Simulation summary

compound, symmetry, system, theory, remark, result, experiment
Y2TaNbSi2, P-4m2, -, HSE03, -, lowest optical phonon at the zone centre (negative if imaginary) 127.6 cm⁻¹, -
CuCo2VZr2, P2_1/m, -, PBEsol, -, density of states within about 0.4 eV of the Fermi level 1.094 states/eV per atom; energy relative to the C2/m order -11.42 meV/atom, -
AlIn6As6P, R3m, -, HSE06, -, theoretical smallest direct gap 0.681 eV, -
Ba5Ga5Al, P-6m2, -, PET-OMAD-S (machine-learned potential), -, shear modulus (Hill average) 17.36 GPa; Young's modulus (Hill average) 43.02 GPa; elastic constant C11 48.73 GPa; elastic constant C12 8.76 GPa; elastic constant C13 18.04 GPa; elastic constant C33 65.87 GPa, -
Sn3Ge3Se2Te4, Cm, -, HSE06, -, theoretical smallest direct gap 0.619 eV, -
BiOF, R-3m, -, HSE06+BSE, -, binding energy of the lowest direct exciton 0.422 eV; refractive index at 589 nm with excitons 2.341, "BiOF (zavaritskite, P4/nmm): refractive index = 2.213 (at 589 nm)"
TiWCo9Cu, R3m, -, r2SCAN, doubtful, net magnetic moment 0.86 μB per atom, -
Mn5TiGe2, P-4m2, pressure: 12 GPa, LAK, doubtful, density of states within about 0.2 eV of the Fermi level 0.869 states/eV per atom; spin polarisation near the Fermi level -12.83 %; largest spin moment on one atom 2.535 μB, -